Simulation summary

## MgZnO2 [Pmc21], interstitial B, an ordered alloy
r²SCAN results
Q_Bader(B), q = +3: 2.40 e
Q_Bader(B), q = +1: 1.39 e

## cubic Al8SbAs7 [F-43m], B interstitial (B_{i}), ordered alloy
r²SCAN results
Q_Bader(B), q = +1: -2.71 e
Q_Bader(B), q = 0: -1.20 e
Q_Bader(B), q = -1: -1.63 e

## luzonite Ga3AlAs4 [P-43m], B on Al's site, an ordered alloy
r²SCAN results
Q_Bader(B), q = 0: 0.24 e